First-principles data

At the r2SCAN+rVV10 level, Ag₂HgSnTe₂S₂ (C2, No. 5) shows a Bader partial charge averaged over Ag sites of 0.30 e, a Bader partial charge averaged over Hg sites of 0.35 e, a Bader partial charge averaged over Sn sites of 1.18 e, a Bader partial charge averaged over Te sites of -0.29 e and a Bader partial charge averaged over S sites of -0.78 e.

At the r2SCAN level, germanium (P4₂/mnm, No. 136) shows a Bader partial charge averaged over Ge sites of 0.00 e.

At the r2SCAN level, TcPt₃ (I4/mmm, No. 139) shows a Bader partial charge averaged over Tc sites of 0.85 e and a Bader partial charge averaged over Pt sites of -0.28 e.

According to r2SCAN+rVV10, AgOs₂O₂Br₆ (Cm, No. 8) has a Bader partial charge averaged over Ag sites of 0.53 e, a Bader partial charge averaged over Os sites of 1.58 e, a Bader partial charge averaged over O sites of -0.90 e and a Bader partial charge averaged over Br sites of -0.31 e.

According to r2SCAN, CoRhPt2 (P4mm) has a Bader partial charge averaged over Co sites of 0.52 e, a Bader partial charge averaged over Rh sites of -0.07 e and a Bader partial charge averaged over Pt sites of -0.22 e.

At the r2SCAN level, Ba3YTi2O9 (P-3m1) shows a Bader partial charge averaged over Ba sites of 1.58 e, a Bader partial charge averaged over Y sites of 2.19 e, a Bader partial charge averaged over Ti sites of 2.33 e and a Bader partial charge averaged over O sites of -1.29 e.

At the r2SCAN level, Ni₄ZnN (C2/c, No. 15) shows a Bader partial charge averaged over Ni sites of 0.22 e, a Bader partial charge averaged over Zn sites of 0.28 e and a Bader partial charge averaged over N sites of -1.16 e.

At the r2SCAN level, Ag₂Au₃In₂ (C2/m, No. 12) shows a Bader partial charge averaged over Ag sites of 0.09 e, a Bader partial charge averaged over Au sites of -0.48 e and a Bader partial charge averaged over In sites of 0.63 e.

According to r2SCAN, RuRh₃ (P4/mmm, No. 123) has a Bader partial charge averaged over Ru sites of 0.17 e and a Bader partial charge averaged over Rh sites of -0.06 e.

According to r2SCAN+U, CrZrO₄ (P2/c, No. 13) has a Bader partial charge averaged over Cr sites of 2.08 e, a Bader partial charge averaged over Zr sites of 2.71 e and a Bader partial charge averaged over O sites of -1.20 e.

At the r2SCAN level, RaTi(AsO4)2 (C2/m) shows a Bader partial charge averaged over Ra sites of 1.74 e, a Bader partial charge averaged over Ti sites of 2.44 e, a Bader partial charge averaged over As sites of 2.86 e and a Bader partial charge averaged over O sites of -1.24 e.

According to r2SCAN, La₃SnGe (Fmmm, No. 69) has a Bader partial charge averaged over La sites of 1.10 e, a Bader partial charge averaged over Sn sites of -1.55 e and a Bader partial charge averaged over Ge sites of -1.76 e.

According to r2SCAN, SrPdIn₃ (I4mm, No. 107) has a Bader partial charge averaged over Sr sites of 1.41 e, a Bader partial charge averaged over Pd sites of -1.03 e and a Bader partial charge averaged over In sites of -0.13 e.

According to r2SCAN+rVV10, C₆H₉ClINO (P2₁/c, No. 14) has a Bader partial charge averaged over C sites of 0.00 e, a Bader partial charge averaged over H sites of 0.34 e, a Bader partial charge averaged over O sites of -1.24 e, a Bader partial charge averaged over N sites of -1.22 e, a Bader partial charge averaged over I sites of 0.15 e and a Bader partial charge averaged over Cl sites of -0.75 e.

At the r2SCAN+rVV10 level, MnCr₃Te₈ (R-3m, No. 166) shows a Bader partial charge averaged over Mn sites of 0.82 e, a Bader partial charge averaged over Cr sites of 0.94 e and a Bader partial charge averaged over Te sites of -0.45 e.

According to r2SCAN+U+rVV10, CrF₃·2H₂O (P2₁/c, No. 14) has a Bader partial charge averaged over Cr sites of 2.05 e, a Bader partial charge averaged over O sites of -1.24 e, a Bader partial charge averaged over H sites of 0.66 e and a Bader partial charge averaged over F sites of -0.74 e.

According to r2SCAN+rVV10, C₉H₁₁Br₂NO₅ (P-1, No. 2) has a Bader partial charge averaged over C sites of 0.32 e, a Bader partial charge averaged over H sites of 0.12 e, a Bader partial charge averaged over O sites of -0.90 e, a Bader partial charge averaged over N sites of 0.50 e and a Bader partial charge averaged over Br sites of -0.10 e.

At the r2SCAN level, KAsP2O8 (R-3) shows a Bader partial charge averaged over K sites of 0.91 e, a Bader partial charge averaged over As sites of 3.06 e, a Bader partial charge averaged over P sites of 3.88 e and a Bader partial charge averaged over O sites of -1.47 e.

At the r2SCAN level, Ti₂MoS₄ (C2/m, No. 12) shows a Bader partial charge averaged over Ti sites of 1.61 e, a Bader partial charge averaged over Mo sites of 1.28 e and a Bader partial charge averaged over S sites of -1.13 e.

At the r2SCAN+rVV10 level, AlVTe₂O₈ (P2₁/c, No. 14) shows a Bader partial charge averaged over Al sites of 2.60 e, a Bader partial charge averaged over V sites of 2.27 e, a Bader partial charge averaged over Te sites of 2.48 e and a Bader partial charge averaged over O sites of -1.23 e.

According to r2SCAN, CrMnRuGe (F-43m) has a Bader partial charge averaged over Cr sites of 0.59 e, a Bader partial charge averaged over Mn sites of 0.53 e, a Bader partial charge averaged over Ru sites of -0.84 e and a Bader partial charge averaged over Ge sites of -0.28 e.

At the r2SCAN+U level, Fr₂MnF₆ (Fm-3m, No. 225) shows a Bader partial charge averaged over Fr sites of 0.96 e, a Bader partial charge averaged over Mn sites of 2.25 e and a Bader partial charge averaged over F sites of -0.70 e.

According to r2SCAN+rVV10, C₁₄H₁₉NO (Pc, No. 7) has a Bader partial charge averaged over C sites of 0.07 e, a Bader partial charge averaged over H sites of 0.07 e, a Bader partial charge averaged over O sites of -1.20 e and a Bader partial charge averaged over N sites of -1.09 e.

At the r2SCAN level, Ta₂WGa₂ (P4/mbm, No. 127) shows a Bader partial charge averaged over Ta sites of 1.00 e, a Bader partial charge averaged over W sites of -0.22 e and a Bader partial charge averaged over Ga sites of -0.89 e.